DFT results

[r²SCAN] TaNiCu (space group P-6m2), (11-20) surface, 8.3 Å film: surface energy = 2.60 J/m^2
[LDA] (100) Ca2AsH surface (space group P4/nmm, #129), 8.7 Å film (remark: doubtful: it includes the strain energy of another functional's geometry): surface energy = 0.77 J/m^2
[PET-OMat-S (machine-learned potential)] (100) Pd5In2Ge surface (space group Pbam, #55), 11.2 Å film: surface energy = 0.86 J/m^2
[PET-OMAD-S (machine-learned potential)] LaCuRhGe2 (space group I-4m2), (100) surface, 4.2 Å film: surface energy = 1.16 J/m^2
[vdW-DF-cx] (10-10) WNi3 surface (space group P6_3/mmc, #194), 8.7 Å film (remark: doubtful: it includes the strain energy of another functional's geometry): surface energy = 2.69 J/m^2
[r²SCAN] Pt3Cu4Al (space group R3m), (11-20) surface, 5.4 Å film: surface energy = 1.72 J/m^2
[optB88-vdW] (100) ScAuAg surface (space group P4/nmm, #129), 3.5 Å film (remark: doubtful: it includes the strain energy of another functional's geometry): surface energy = 1.46 J/m^2
[r2SCAN+rVV10] (010) TiNbNi surface (space group Ima2, #46), 9.1 Å film: surface energy = 2.72 J/m^2
[HSE06] (11-20) CrAlF6 surface (space group R-3, #148), 5.0 Å film: surface energy = 0.91 J/m^2
[HSEsol] (11-20) Nb2W3Mo4 surface (space group P-3m1, #164), 6.7 Å film (remark: doubtful: it includes the strain energy of another functional's geometry): surface energy = 3.64 J/m^2
[optB88-vdW] (101) HfSb2 surface (space group I4/mcm, #140), 11.3 Å film (remark: doubtful: it includes the strain energy of another functional's geometry): surface energy = 1.12 J/m^2
[OFR2] (100) Ag8In3 surface (space group C2/m, #12), 9.0 Å film (remark: doubtful: it includes the strain energy of another functional's geometry): surface energy = 1.01 J/m^2
[r²SCAN] (11-20) MgCu2Se2 surface (space group R-3m, #166), 3.9 Å film: surface energy = 0.37 J/m^2
[TM] (010) LuYO4 surface (space group Cm, #8), 5.4 Å film (remark: doubtful: it includes the strain energy of another functional's geometry): surface energy = 1.66 J/m^2
[r²SCAN] V8Mo (space group I4/mmm), (101) surface, 5.6 Å film: surface energy = 2.89 J/m^2
[GAM] (100) RhNi3 surface (space group Pmmn, #59), 8.2 Å film (remark: doubtful: it includes the strain energy of another functional's geometry): surface energy = 1.81 J/m^2
[r²SCAN] (100) Ti6RuFe surface (space group I4/mmm, #139), 4.2 Å film: surface energy = 2.00 J/m^2
[HSE06] (10-10) RuZn2Si surface (space group P6_3/mmc, #194), 3.4 Å film (remark: doubtful: it includes the strain energy of another functional's geometry): surface energy = 1.62 J/m^2
[r²SCAN] PaO2 (space group Fm-3m), (110) surface, 9.5 Å film: surface energy = 1.54 J/m^2
[PBEsol] (100) CsRbTlSb surface (space group Imm2, #44), 6.9 Å film: surface energy = 0.30 J/m^2
[optB88-vdW] (10-10) La6AlSb2 surface (space group P-62m, #189), 22.0 Å film (remark: doubtful: it includes the strain energy of another functional's geometry): surface energy = 0.87 J/m^2
[r²SCAN] NbMoSi (space group P-62m), (10-10) surface, 11.9 Å film: surface energy = 2.83 J/m^2
[r²SCAN] (110) Mg2Y3Au2AgIn surface (space group Amm2, #38), 3.8 Å film: surface energy = 1.27 J/m^2
[PBEsol] (110) TiMnRuSn surface (space group F-43m, #216), 4.3 Å film (remark: doubtful): surface energy = 1.78 J/m^2